First-principles data

PBEsol ΔSCF on r2SCAN geometries gives interstitial H in HfSiO4 (I41/amd) (charge +1, atom: Hf with 8 O at 2.04 to 2.29 Å and 1 H at 2.53 Å, 2.5 Å from the defect) (remark: such values missed their lab check, which had only other elements; the frozen core may make Hf's shifts 10 to 20% too large) a core-level Hf 4f binding-energy shift (relative to the perfect crystal) of 0.45 eV.

PBEsol ΔSCF on HSE06 geometries predicts that a Hf atom (bonded to 7 O at 2.05 to 2.31 Å; 0.5 Å into the amorphous HfO2 from the interface) in a stack of all-amorphous HfO2-on-InGaZn4O7 stack (remark: atoms' shifts narrowly missed their lab check; one small model of the interface; the frozen core made Hf's shifts 21% too large in test molecules) has a core-level Hf 4f binding-energy shift (relative to the mean line inside the amorphous HfO2) of -0.25 eV, an initial-state part of the Hf 4f shift (relative to the mean line inside the amorphous HfO2) of -0.23 eV and a final-state (screening) part of the Hf 4f shift (relative to the mean line inside the amorphous HfO2) of -0.02 eV.

PBEsol ΔSCF on r2SCAN geometries gives a Hf_In-Vac_In pair in ZnGaInO4 (P2/m) (Ga and Zn ordered in rows, charge -2, on the In site with 6 O at 2.15 to 2.21 Å and the In site with 6 O at 2.17 to 2.23 Å, atom: Hf with 6 O at 1.97 to 2.25 Å, part of the defect) (remark: such values missed their lab check, which had only other elements; the frozen core may make Hf's shifts 10 to 20% too large) a core-level Hf 4f binding-energy shift (relative to Hf on Ga's site at charge +1) of -0.90 eV.

r2SCAN ΔSCF on HSE06 geometries predicts that a Hf atom (bonded to 7 O at 2.02 to 2.44 Å; 1.8 Å into the amorphous HfO2 from the SiO2/HfO2 interface nearest the channel's lower face) in a stack of Al-doped HfO2/SiO2 gate stack on Si(001) (remark: atoms' shifts narrowly missed their lab check; one small model of the interface; a final state kept from drawing electrons into an empty level; the frozen core made Hf's shifts 21% too large in test molecules) has a core-level Hf 4f binding-energy shift (relative to the mean line inside the amorphous HfO2) of 0.38 eV.

HSE06 ΔSCF predicts that a Hf atom (bonded to 7 O at 1.94 to 2.31 Å; 3.8 Å from the defect's centre; 1.4 Å into the orthorhombic Hf0.5Zr0.5O2 from the interface) at interstitial H (charge +1; 1.4 Å into the amorphous SiO2 from the interface) in a stack of orthorhombic Hf0.5Zr0.5O2(100) on amorphous SiO2 (remark: atoms' shifts narrowly missed their lab check; one small model of the interface; the alloy is an ordered stand-in; the frozen core made Hf's shifts 21% too large in test molecules) has a core-level Hf 4f binding-energy shift (relative to the mean line inside the orthorhombic Hf0.5Zr0.5O2 without the defect) of 0.16 eV.

PBEsol ΔSCF on r2SCAN geometries gives P on O's site in monoclinic HfO2 (P21/c) (charge +1, on the O site with 3 Hf at 2.04 to 2.14 Å, atom: Hf with 6 O at 2.04 to 2.23 Å and 1 P at 2.48 Å, 2.3 Å from the defect) (remark: such values missed their lab check, which had only other elements; the frozen core may make Hf's shifts 10 to 20% too large) a core-level Hf 4f binding-energy shift (relative to the perfect crystal) of -0.22 eV.

LAK ΔSCF on r2SCAN geometries gives a Hf atom (bonded to 6 O at 2.01 to 2.36 Å and 1 Ru at 2.86 Å; 2.7 Å into the amorphous HfO2 from the electrode's outer plane) in a stack of amorphous HfO2 between Ru(0001) electrodes (remark: atoms' shifts narrowly missed their lab check; one small model of the interface; the stack has a lower, rebuilt form; the shift's zero is unsure by a few tenths of an eV; the frozen core made Hf's shifts 21% too large in test molecules) a core-level Hf 4f binding-energy shift (relative to the mean line 3 to 5.5 Å from the metal in the amorphous HfO2) of -0.43 eV.

r2SCAN ΔSCF gives a Hf atom (bonded to 5 O at 1.96 to 2.29 Å, 1 H at 2.07 Å and 1 N at 2.29 Å; bonded to the added H; 2.5 Å into the monoclinic HfO2(010) from the electrode's outer plane) at interstitial H (1.7 Å into the monoclinic HfO2(010) from the electrode's outer plane) in a stack of (010)-oriented monoclinic HfO2 between two (001)-oriented TiN electrodes (remark: atoms' shifts narrowly missed their lab check; one small model of the interface; the stack has a lower, rebuilt form; includes a wider rearrangement of the stack; atoms move off their sites; without the defect, a final state screened by an electron from the metal, up to 1 eV under the poorly screened one; a final state screened by an electron from the metal, up to 1 eV under the poorly screened one; the frozen core made Hf's shifts 21% too large in test molecules) a core-level Hf 4f binding-energy shift (relative to the same atom without the defect) of 0.63 eV.

HSE06 ΔSCF gives a Hf atom (bonded to 6 O at 1.97 to 2.55 Å; 1.9 Å into the amorphous HfO2 from the interface) in a stack of Ga-terminated GaAs(001)/HfO2 heterostructure (remark: atoms' shifts narrowly missed their lab check; one small model of the interface; the frozen core made Hf's shifts 21% too large in test molecules) a core-level Hf 4f binding-energy shift (relative to the mean line inside the amorphous HfO2) of 0.14 eV.

PBEsol ΔSCF on r2SCAN geometries predicts that a Vac_Hf-Vac_O pair in ZrHfO4 (Pc) (polar orthorhombic phase, Hf and Zr in alternate (001) planes, charge -2, on the O site with 2 Hf at 2.04 to 2.13 Å and 1 Zr at 2.17 Å, atom: Hf with 6 O at 2.00 to 2.23 Å, 2.3 Å from the defect) (remark: such values missed their lab check, which had only other elements; the frozen core may make Hf's shifts 10 to 20% too large) has a core-level Hf 4f binding-energy shift (relative to the perfect crystal) of -0.16 eV.

r2SCAN ΔSCF on HSE06 geometries gives a Hf atom (bonded to 6 O at 1.99 to 2.25 Å; 5.1 Å into the amorphous HfO2 from the interface) in a stack of all-amorphous HfO2-on-Al2O3 stack (remark: atoms' shifts narrowly missed their lab check; one small model of the interface; the frozen core made Hf's shifts 21% too large in test molecules) a core-level Hf 4f binding-energy shift (relative to the mean line inside the amorphous HfO2) of 0.21 eV.

r2SCAN ΔSCF on HSE06 geometries predicts that a Hf atom (bonded to 6 O at 1.97 to 2.44 Å; 1.3 Å into the orthorhombic Hf0.5Zr0.5O2 from the interface) in a stack of o-phase Hf0.5Zr0.5O2(100) on an amorphous Al2O3 layer (remark: atoms' shifts narrowly missed their lab check; one small model of the interface; the alloy is an ordered stand-in; the frozen core made Hf's shifts 21% too large in test molecules) has a core-level Hf 4f binding-energy shift (relative to the mean line inside the orthorhombic Hf0.5Zr0.5O2) of -0.13 eV.

r2SCAN ΔSCF gives a Hf atom (bonded to 6 O at 2.02 to 2.19 Å and 1 Mo at 3.65 Å; 2.0 Å from the defect's centre; 3.1 Å into the monoclinic HfO2(010) from the electrode's outer plane) at an O vacancy (1.9 Å into the monoclinic HfO2(010) from the electrode's outer plane) in a stack of monoclinic HfO2(010) between Mo(110) electrodes with 5.6 more O per nm² (remark: atoms' shifts narrowly missed their lab check; one small model of the interface; the frozen core made Hf's shifts 21% too large in test molecules) a core-level Hf 4f binding-energy shift (relative to the same atom without the defect) of -0.13 eV.

PBEsol ΔSCF on HSE06 geometries gives a Hf atom (bonded to 6 O at 1.98 to 2.22 Å; 5.5 Å into the amorphous HfO2 from the interface) in a stack of all-amorphous HfO2-on-In3GaZn2O8 stack (remark: atoms' shifts narrowly missed their lab check; one small model of the interface; the frozen core made Hf's shifts 21% too large in test molecules) a core-level Hf 4f binding-energy shift (relative to the mean line inside the amorphous HfO2) of 0.01 eV, an initial-state part of the Hf 4f shift (relative to the mean line inside the amorphous HfO2) of -0.02 eV and a final-state (screening) part of the Hf 4f shift (relative to the mean line inside the amorphous HfO2) of 0.03 eV.

HSE06 ΔSCF gives a Hf atom (bonded to 7 O at 2.00 to 2.56 Å; 2.0 Å into the amorphous Hf0.5Zr0.5O2 from the SiO2/Hf0.5Zr0.5O2 interface nearest the channel's lower face) in a stack of Hf0.5Zr0.5O2 on Si(001) with an interfacial SiO2 layer (remark: atoms' shifts narrowly missed their lab check; one small model of the interface; a final state kept from drawing electrons into an empty level; the frozen core made Hf's shifts 21% too large in test molecules) a core-level Hf 4f binding-energy shift (relative to the mean line inside the amorphous Hf0.5Zr0.5O2) of -0.09 eV.

PBEsol ΔSCF on HSE06 geometries predicts that a Hf atom (bonded to 7 O at 2.04 to 2.36 Å; 0.7 Å into the amorphous HfO2 from the interface) in a stack of all-amorphous HfO2-on-In2O3 stack (remark: atoms' shifts narrowly missed their lab check; one small model of the interface; the frozen core made Hf's shifts 21% too large in test molecules) has a core-level Hf 4f binding-energy shift (relative to the mean line inside the amorphous HfO2) of 0.05 eV, an initial-state part of the Hf 4f shift (relative to the mean line inside the amorphous HfO2) of 0.13 eV and a final-state (screening) part of the Hf 4f shift (relative to the mean line inside the amorphous HfO2) of -0.08 eV.

r2SCAN ΔSCF gives a Hf atom (bonded to 7 O at 2.09 to 2.27 Å; 2.3 Å from the defect's centre; 2.8 Å into the orthorhombic Hf0.5Zr0.5O2 from the electrode's outer plane that the polarization points away from) at an O vacancy (3.9 Å into the orthorhombic Hf0.5Zr0.5O2 from the electrode's outer plane that the polarization points away from) in a stack of o-phase Hf0.5Zr0.5O2 with W(001) top and bottom electrodes and 6.0 added O per nm² (remark: atoms' shifts narrowly missed their lab check; one small model of the interface; the stack has a lower, rebuilt form; includes a wider rearrangement of the stack; a final state screened by an electron from the metal, up to 1 eV under the poorly screened one; the shift's zero is unsure by a few tenths of an eV; the frozen core made Hf's shifts 21% too large in test molecules) a core-level Hf 4f binding-energy shift (relative to the mean line 3 to 5.5 Å from the metal in the orthorhombic Hf0.5Zr0.5O2 without the defect) of -0.12 eV.